formula & symmetry & method & mean atomic volume [Å³ per atom] \\
\hline
CaGe₂ & P3̄m1, no. 164 & r²SCAN+rVV10 & 23 \\